Calculated properties

We ran optB88-vdW//rev-vdW-DF2 on the cyclo[CH2CH2CH2CH2CH2] surface species on iridium (100) (remark: the same calculation in rev-vdW-DF2 missed its lab check) and found that its binding energy to the surface (negative if bound) is -0.75 eV and its E_form using CH4 gas and H2 gas as references is 2.72 eV.
When Al(CH3)3 adsorbed on Br-precovered Mo(321) with 6.3 Br atoms per nm² (simulation cell of 1.11 nm² in the surface plane) is calculated with rev-vdW-DF2 (remark: this method missed its lab check on clean surfaces; an adsorbed state may be short-lived), the binding energy to the surface (negative if bound) is -0.70 eV and the weakening of adsorption relative to the clean surface (positive if weaker) is 1.76 eV.
When atomic Cl on IrSi(011), Si termination, axis convention b < a < c, precovered by 7.6 Si per nm² (simulation cell of 1.57 nm² in the surface plane) is calculated with rev-vdW-DF2 (remark: this method missed its lab check on clean surfaces; the surface itself rearranges), the binding energy to the surface (negative if bound) is -3.64 eV and the weakening of adsorption relative to the clean surface (positive if weaker) is 0.00 eV.
When HCHO adsorbed on the Rh(111) surface precovered with 9.9 × 10^14 CO/cm² (simulation cell of 1.01 nm² in the surface plane) is calculated with optB88-vdW//rev-vdW-DF2 (remark: the same calculation in rev-vdW-DF2 missed its lab check on clean surfaces), the binding energy to the surface (negative if bound) is -0.86 eV and the weakening of adsorption relative to the clean surface (positive if weaker) is 0.25 eV.
When InMe3 adsorbed on hydroxylated monoclinic ZrO2(-111), with 2.3 terminal OH, 2.3 bridging OH and 2.3 H2O per nm² (coverage 0.75 per nm², intact) is calculated with rev-vdW-DF2//r2SCAN+rVV10 (remark: not checked against measurements; a bond of the surface opens), the ΔE_ads (negative means binding) is -0.78 eV.
We ran HSE06-D3//r2SCAN+rVV10 on SiMe3(NHSiMe3) adsorbed on Si(100)-(2×1), with one F on each dimer atom (0.85 intact molecules per nm²) (remark: not checked against measurements) and found that its ΔE_ads (negative means binding) is -0.50 eV.
When ZnF2/Pt(111) is calculated with RPBE//rev-vdW-DF2 (remark: the same calculation in rev-vdW-DF2 missed its lab check), the binding energy to the surface (negative if bound) is -0.42 eV and the ΔEf (vs. Zn(s), HF(g), H2(g)) is -0.26 eV.
We ran optB88-vdW//rev-vdW-DF2 on RhCl(CO)2 adsorbed on Si-terminated RhSi(011) (MnP type, axes b < a < c) carrying 20.2 preadsorbed Rh per nm² (simulation cell of 1.58 nm² in the surface plane) (remark: the same calculation in rev-vdW-DF2 missed its lab check on clean surfaces; the surface itself rearranges; an adsorbed state may be short-lived; it may split as it lands) and found that its binding energy to the surface (negative if bound) is -4.86 eV.
We ran rev-vdW-DF2//r2SCAN+rVV10 on dicobalt hexacarbonyl tert-butylacetylene adsorbed on GaN(0001), with NH2 on three in four of the top Ga atoms and NH3 on the rest (0.95 intact molecules per nm²) (remark: not checked against measurements; the slab has an unscreened polarization field) and found that its ΔE_ads (negative means binding) is -0.78 eV.
We ran ωB97M-V//r2SCAN+rVV10 on octafluorocyclobutane adsorbed on fluorinated rutile TiO2(110), with 5.2 terminal F and 5.2 bridging F per nm² (coverage 0.87 per nm², intact) (remark: not checked against measurements; depends on the slab's thickness; the surface is metastable, as it has a lower form) and found that its ΔE_ads (negative means binding) is -0.43 eV.
When SiH4 adsorbed on Si-terminated NiSi2(111) precovered with 15.6 Ni per nm² (1.15 nm² cell) is calculated with optB88-vdW//rev-vdW-DF2 (remark: the same calculation in rev-vdW-DF2 missed its lab check on clean surfaces), the binding energy to the surface (negative if bound) is -1.27 eV.
We ran HSE06-D3//r2SCAN+rVV10 on SiHCl3 on bare tetragonal rutile SnO2(110) (0.78 intact molecules per nm²) (remark: not checked against measurements; depends on the slab's thickness; at best metastable, as a reacted form is lower in r2SCAN+rVV10) and found that its ΔE_ads (negative means binding) is -1.20 eV.
When SiBr4 adsorbed on bare monoclinic HfO2(-111) (coverage 0.76 per nm², intact) is calculated with ωB97M-V//r2SCAN+rVV10 (remark: not checked against measurements; at best metastable, as a reacted form is lower in r2SCAN+rVV10; a bond of the surface opens), the ΔE_ads (negative means binding) is -1.34 eV.
We ran rev-vdW-DF2 on adsorbed SiH3N(C(CH3)(NCH3))(CH3) on the Co/Si-terminated (110) surface of CoSi2 (remark: this method missed its lab check; some starts fell apart, so it may be short-lived) and found that its binding energy to the surface (negative if bound) is -1.03 eV and its formation energy (gas-phase reference states: CH4, NH3, SiH4, H2) is 3.24 eV.
When SiHCl3 adsorbed on hydroxylated wurtzite ZnO(0001), with 5.6 bridging OH per nm² (coverage 0.92 per nm², intact) is calculated with ωB97M-V//r2SCAN+rVV10 (remark: not checked against measurements; the slab has an unscreened polarization field; at best metastable, as a reacted form is lower in r2SCAN+rVV10; a bond of the surface opens), the ΔE_ads (negative means binding) is -1.79 eV.
We ran optB88-vdW//rev-vdW-DF2 on CH3 adsorbed on Al/Co-terminated CoAl(110) precovered with 6.6 CO per nm² (0.91 nm² cell) (remark: the same calculation in rev-vdW-DF2 missed its lab check on clean surfaces) and found that its binding energy to the surface (negative if bound) is -1.87 eV and its weakening of adsorption relative to the clean surface (positive if weaker) is 0.30 eV.
We ran RPBE//rev-vdW-DF2 on Ni(dmap)2 adsorbed on Ni/Si-terminated NiSi(111) precovered with 2.6 H per nm² (1.54 nm² cell, dmap: 1-dimethylamino-2-propoxide) (remark: the same calculation in rev-vdW-DF2 missed its lab check on clean surfaces) and found that its binding energy to the surface (negative if bound) is -1.88 eV.
We ran rev-vdW-DF2//r2SCAN+rVV10 on SiH3(NMe2) adsorbed on α-cristobalite SiO2(101) with 4.9 OCH3 per nm² (coverage 0.61 per nm², intact) (remark: not checked against measurements; at best metastable, as a reacted form is lower in r2SCAN+rVV10) and found that its ΔE_ads (negative means binding) is -0.35 eV.
We ran rev-vdW-DF2//r2SCAN+rVV10 on NH2 adsorbed on β-Si3N4(10-10) with 4.5 NH2 and 4.5 NH per nm² (0.76 intact molecules per nm²) (remark: not checked against measurements) and found that its ΔE_ads (negative means binding) is -0.39 eV.
We ran r2SCAN+rVV10//rev-vdW-DF2 on CH2CHCHCO/RuAl(110) with mixed Al/Ru termination (remark: the same calculation in rev-vdW-DF2 missed its lab check; the slab's lower magnetic state isn't used) and found that its binding energy to the surface (negative if bound) is -3.21 eV and its formation energy E_f with respect to gaseous CH4, H2O and H2 is 3.96 eV.
When Si2Cl6 adsorbed on bare Ni(111) (coverage 1.20 per nm², intact) is calculated with vdW-DF2 (remark: the same calculation in r2SCAN+rVV10 missed its lab check; at best metastable, as a reacted form is lower in r2SCAN+rVV10), the ΔE_ads (negative means binding) is -0.52 eV.
When cyclo[CHCHCHCHCHCHCHCH]* on Al/Cu-terminated η2 CuAl (001) (cell axes b < c < a) is calculated with r2SCAN+rVV10//rev-vdW-DF2 (remark: the same calculation in rev-vdW-DF2 missed its lab check), the binding energy to the surface (negative if bound) is -2.72 eV and the E_form using CH4 gas and H2 gas as references is 9.18 eV.
When SiBr3Cl* on ScSi(010) (Sc/Si termination, cell with c < a < b) is calculated with rev-vdW-DF2 (remark: this method missed its lab check), the binding energy to the surface (negative if bound) is -3.23 eV and the formation energy (gas-phase reference states: HCl, SiH4, HBr, H2) is -6.26 eV.
When H2 on pristine TiN(111) with an outermost Ti layer (1.08 intact molecules per nm²) is calculated with RPBE (remark: the same calculation in r2SCAN+rVV10 missed its lab check; the slab's magnetism is unchecked; at best metastable, as a reacted form is lower in r2SCAN+rVV10), the ΔE_ads (negative means binding) is -0.24 eV.
When MeOH adsorbed on Ge(111), with one Cl on each top Ge atom (0.80 intact molecules per nm²) is calculated with RPBE-D3//r2SCAN+rVV10 (remark: not checked against measurements), the ΔE_ads (negative means binding) is -0.20 eV.
When AlH2I(ads) on NiAl(100) with Al termination is calculated with optB88-vdW//rev-vdW-DF2 (remark: the same calculation in rev-vdW-DF2 missed its lab check), the binding energy to the surface (negative if bound) is -2.81 eV and the ΔEf (vs. Al(s), HI(g), H2(g)) is -3.06 eV.
When atomic N adsorbed on GaAs(100)-(2×2), ending in As-S pairs (coverage of 0.78 nm⁻²) is calculated with RPBE-D3//r2SCAN+rVV10 (remark: not checked against measurements), the ΔE_ads (negative means binding) is -3.87 eV and the energy of adsorption from half an isolated N2 molecule is 1.19 eV.
When acetic acid on clean Ag(111) (0.87 intact molecules per nm²) is calculated with vdW-DF2 (remark: the same calculation in r2SCAN+rVV10 missed its lab check), the ΔE_ads (negative means binding) is -0.31 eV.
When Ta(NtBu)(NEt2)3 adsorbed on hydroxylated β-Ga2O3(010), with 5.8 terminal OH and 5.8 bridging OH per nm² (0.49 intact molecules per nm²) is calculated with rev-vdW-DF2//r2SCAN+rVV10 (remark: not checked against measurements; at best metastable, as a reacted form is lower in r2SCAN+rVV10), the ΔE_ads (negative means binding) is -0.98 eV.
We ran optB88-vdW//rev-vdW-DF2 on N2 adsorbed on the Ru(0001) surface precovered with 9.8 × 10^14 CO/cm² (simulation cell of 1.02 nm² in the surface plane) (remark: the same calculation in rev-vdW-DF2 missed its lab check on clean surfaces) and found that its binding energy to the surface (negative if bound) is -0.69 eV and its weakening of adsorption relative to the clean surface (positive if weaker) is 0.04 eV.
We ran r2SCAN+rVV10//rev-vdW-DF2 on Ru/Si-terminated CsCl-type RuSi(110) precovered with 14.4 Si per nm², with RuCl4 adsorbed (simulation cell of 0.97 nm² in the surface plane) (remark: the same calculation in rev-vdW-DF2 missed its lab check on clean surfaces; may be bound too weakly, as this method favours another spin) and found that its binding energy to the surface (negative if bound) is -4.16 eV and its weakening of adsorption relative to the clean surface (positive if weaker) is 0.44 eV.
When a HBr surface species on C54-TiSi2(131) with Si and Ti in the outermost layer (axis lengths a < b < c) is calculated with optB88-vdW//rev-vdW-DF2 (remark: the same calculation in rev-vdW-DF2 missed its lab check; some starts fell apart, so it may be short-lived), the binding energy to the surface (negative if bound) is -0.71 eV.